Computed values

We ran r2SCAN with semicore states on an In atom (bonded to 5 O at 2.03 to 2.25 Å) in low-density a-InGaZnO₄ model with ρ = 5.53 g·cm⁻³ (defect-free, melt-quenched sample 6) (remark: such values missed their lab check, which had only other elements; a learned potential made the glass) and found that its quadrupole coupling C_Q of ¹¹⁵In is -238 MHz.